Simulation summary

Q: What does r2SCAN with HSE06 band edges give for a W3Pb gate on Al2O3 (remark: a learned potential made the glass; doubtful)?
A: The hole barrier is 4.068 eV.

Q: What does r2SCAN with HSE06 band edges give for a largely disordered PtTi gate on HfO2 (remark: a learned potential made the glass; doubtful)?
A: The hole barrier is 3.988 eV.